DFT results

PBEsol predicts that N diffusion along the symmetrical [1$\bar{1}$0] tilt boundary (Σ = 3, (112) boundary plane) in body-centred cubic Mo (remark: the same calculation in r2SCAN missed its lab check) has a migration barrier of the interstitial N (along [1-10]) of 1.68 eV and a migration barrier of the interstitial N (along [11-1]) of 1.79 eV.

r²SCAN gives Al-terminated θ-CuAl2(110) with a flat, clean surface (cut with its top layer 1.35 Å above the next (Al) layer, termination variant 1, 163 Å² surface cell) a relaxation of the top interlayer spacing (negative if it contracts) of -9.2 %.

HSE06 gives a pair made of a Ga-on-Zn antisite defect and an In-site vacancy (GaZn–VIn) in IGZO (No. 10) (Ga and Zn ordered in rows, charge -1, spin 1/2, on the In site with 6 O at a mean 2.19 Å, about Cs symmetry, nucleus: Ga with 5 O at 1.87 to 2.17 Å, 3.7 Å from the atom with the most spin, mean of 2 alike) a quadrupole coupling eQVzz/h of ⁶⁹Ga of 9.75 MHz, a field-gradient asymmetry η of 0.35 and a net spin on the atom (in its Voronoi cell) of -0.001 electrons.

LAK on r2SCAN geometries gives an O atom (bonded to 1 Ga and 2 Zn; 2.80 Å from the defect) at an O vacancy (charge +2; the missing O was bonded to 1 Ga and 3 Zn; nearest metals Zn at 1.9 Å, Zn at 2.4 Å, Ga at 2.8 Å, Zn at 3.0 Å and Zn at 3.1 Å) in amorphous oxide with a metal composition of In:Ga:Zn = 1:3:6 (remark: such values missed their lab check; a learned potential made the glass) a quadrupole coupling C_Q of ¹⁷O of 4.01 MHz.

HSE06 predicts that titanium adatom on a free-standing trigonal-prismatic (2H) MoSe$_{2}$ monolayer (remark: such sites, shapes and spins missed their lab check) has a height of the Ti atom above the sheet's outer atomic plane (charge +1) of 1.65 Å, a Bader charge of the Ti atom (charge +1) of 1.11 e, a net spin moment (charge 0) of 0.0 μB, a distance from the Ti atom to its nearest neighbour, Se (charge 0) of 2.26 Å and a Bader charge of the Ti atom (charge 0) of 1.38 e.

B3LYP-D4/C-PCM predicts that the third intermediate in the aqueous cleavage of the Zr-O bond of Zr(OH)3-OZr(OH)3 (a cluster model of ZrO2) by H2PO4⁻ (3 further explicit waters, etchant at 1 mol/L, a path on which the metal first binds the new group; at this point: with the bond whole and a new group other than water on the metal) has a Zr-O distance (bond to the leaving group) of 2.211 Å.

LAK predicts that L10 HgPd (r2SCAN structure) has a mean Fermi velocity of 11.5 ×10⁵ m/s.

HSE06-D3(BJ)//r2SCAN+rVV10 predicts that the etch step (*O)3ZrF + HCl(g) → (*O)2ZrClF···*OH (HCl adding across the Zr-O back bond; Zr in place of the reacting Si atom) on low-cristobalite SiO$_{2}$(101) carrying 4.9 single silanol (≡Si–OH) sites per nm² (1.63 nm² cell) (remark: not checked against measurements; a lower adsorbed state, with the proton already passed, may exist) has an adsorption energy before reaction (negative if bound) of -0.44 eV.